Simulation summary

- orthorhombic OsSi2 in No. 64: GGA-PBEsol volume 14.0 Å³ per atom